Simulation summary

YMg2Zr5CN7 [No. 107] was studied in DFT (r2SCAN), where its reflectance contrast between polarisations at 555 nm equals 7 points.